Simulation summary

r²SCAN+rVV10 predicts that the NiTiSb (0001) surface (P6_3mc) (spin-restricted) has a surface energy of 1.46 J/m^2. DFT-r2SCAN predicts that CsBaBi (P4/nmm) has a calculated density of 4.76 g cm⁻³, an E_compound − E_competing phases of 32 meV/atom and a cohesive energy (E_coh) of 2.56 eV/atom. r²SCAN, from the optical spectrum gives Ta4Sr3NaO12 (Im-3) a plasma frequency of the Drude term of 4.45 eV. r²SCAN+rVV10 gives AlMg2BiTe2 (P3m1) (remark: with spin-orbit coupling) an E_compound − E_competing phases of 52 meV/atom. DFT-r2SCAN gives the (01-15) surface of LiNbO3-type ZnSnO3 (R3c) (remark: may be polar) a surface energy of 1.65 J/m^2. r²SCAN+rVV10 predicts that La2Bi12O26Te5Se2 (Fmm2) has a calculated density of 8.19 g cm⁻³, an E_compound − E_competing phases of 9 meV/atom and a cohesive energy (E_coh) of 4.30 eV/atom. DFT-r2SCAN gives Zn4Be3Si3O13 (P-43n) (temperature: 300) a lattice thermal conductivity along [001] at room temperature obtained by solving the BTE with r2SCAN force constants of 18.93 W/m·K and a r2SCAN lattice thermal conductivity to linear CTE ratio κ_L/α at room temperature of 4.95 MW/m. Boltzmann equation in r²SCAN gives Be3WN4 (P-43m) (temperature: 300) a mean phonon thermal conductivity at room temperature calculated with the r2SCAN functional of 54.5 W/m·K, a lowest principal lattice thermal conductivity at room temperature from the phonon Boltzmann equation with r2SCAN force constants of 54.47 W/m·K, a highest-to-lowest directional ratio of lattice thermal conductivity κ_l at room temperature obtained by solving the BTE with r2SCAN force constants of 1.00, an average phonon linewidth-to-frequency ratio at room temperature from the Boltzmann transport equation with r2SCAN of 0.44 % and a fraction of the phonon thermal conductivity carried by interband tunneling at room temperature (r2SCAN BTE) of 0.64 %.